When CsNi27Sn9Te18 (cesium nickel tin telluride) [P-6m2, #187] is calculated with r2SCAN+rVV10, the Wulff area fraction of the main facet family is 61 % and the particle elongation (Gibbs–Wulff construction) is 1.

We ran DFT (r2SCAN) on a (0001)-oriented surface of Pd5Te (palladium telluride) [P-62m, #189] (remark: on the Pd side of (0001), next to Pd) and found that its r²SCAN barrier height E_b for dissociative chemisorption of gaseous CH4 is 0.77 eV, its ΔE‡_diss(CH4*, r²SCAN) is 0.89 eV, its r2SCAN TS energy for CH4 dissociation relative to the gas-phase molecule and clean surface is 0.77 eV and its r2SCAN final-state (FS) energy of CH4 split into neighbouring adsorbates is 0.19 eV.